Simulation summary

We ran r2SCAN+rVV10 on Ni2SbTe2 (P63/mmc) and found that its max. eigenvalue of the ωp tensor is 4.07 eV and its average in-plane plasma frequency is 4.07 eV.
When MgMo3S4 (P1) is calculated with the Wannier-Mott model (on r2SCAN's masses and permittivity), the effective Bohr radius of the Mott-Wannier exciton is 7.6 Å and the exciton binding energy Eb (Wannier–Mott model) is 0.085 eV.
When LaTiSi3 (P63/mmc) is calculated with DFT (PBEsol), the resistivity of a square wire of width 8 nm at 300 K is 67.8 μΩ cm.
When ScCuSi (I4/mmm) is calculated with r2SCAN meta-GGA, the E_f is -0.59 eV/atom.
When TlCuTiTe3 (P21/m) is calculated with HSE06 hybrid DFT, the calculated minimum direct band gap is 0.62 eV.
We ran DFT (PBEsol) on barium carbodiimide (BaCN2) (R-3m) and found that its calculated minimum direct band gap is 2.10 eV.
We ran r2SCAN+rVV10, from the optical spectrum on TaNbN2Cl2 (Pmmn) and found that its ωp,intra is 3.92 eV.
We ran r2SCAN+rVV10 on ScICl4 (C2/m) and found that its volume per atom is 27.9 Å³ per atom.
We ran r2SCAN+rVV10 on scheelite-type CaZnF4 and found that its theoretical density is 4.03 g/cm³, its energy relative to the most stable decomposition products is 14 meV atom⁻¹ and its atomization energy per atom is 4.68 eV/atom.
We ran r2SCAN meta-GGA on KNaBeH4 (P63) and found that its theoretical density is 1.28 g/cm³, its energy relative to the most stable decomposition products is 30 meV atom⁻¹ and its atomization energy per atom is 2.47 eV/atom.
We ran HSE06+D3 on GaHF2 (P4/nmm) and found that its volume per atom is 14.6 Å³ per atom.
We ran r2SCAN meta-GGA on LuInS2 (R-3m) and found that its E_f is -1.58 eV/atom.